When phosphorus incorporated on the silicon sublattice complexed with sulfur incorporated on the carbon sublattice ($\mathrm{P_{Si}}$–$\mathrm{S_{C}}$) in 4H-SiC (ground-state structure at each charge state q) is calculated with hybrid DFT (HSE06) (remark: the pair may not be bound; not checked against measurements), the minimum principal component of the elastic dipole tensor, charge state +2, Fermi level at the valence band maximum (positive for expansion) is 5.1 eV, the intermediate principal double-force moment of the defect (elastic dipole, positive = expansive), charge +2, Fermi level at the top of the valence band is 13.8 eV and the most positive principal value of the elastic dipole tensor for charge state +2, Fermi level pinned at the VBM (positive for an expansive defect) is 19.2 eV.